Simulation summary

| Formula | Symmetry | Functional | Remark | Result |
|---|---|---|---|---|
| TaPdAu₄ | C2/m | DFT-r2SCAN | - | mean interband ε2 from 800 to 2500 nm 29 |
| K₃PuCl₆ | R3̄ | DFT-HSE06 | - | calculated band gap 3.66 eV |
| Zr₈C₃P₂N₃ | P3̄m1 | DFT-r2SCAN | metallic, and in good metals electrons carry most of the heat | bulk over shear modulus 1.48; longitudinal sound speed 7.88 km/s; transverse sound speed 4.70 km/s; mean sound speed 5.20 km/s; Debye temperature 642 K; minimum lattice thermal conductivity 1.7 W/(m K) |
| BaAlB₄O₈(OH)·H₂O | C2/c | DFT-r2SCAN | - | distance to the next valence band 0.00 eV |